vacant O site with 2 N occupying 2 adjacent O sites, near the amorphous HfO2/amorphous InGaZn4O7 interface, in the amorphous InGaZn4O7, 0.6 Å away from interface 1 by HISS (remark: one site in one model; a metastable level in HSE06; a nearby site is lower; a lower state of another sort isn't counted; includes a wider rearrangement of the stack; an unsure charge correction; the same calculation in HSE06 missed its lab check) => thermodynamic charge-state transition energy (+5/+4) measured from the valence band top of amorphous InGaZn4O7 1.87 eV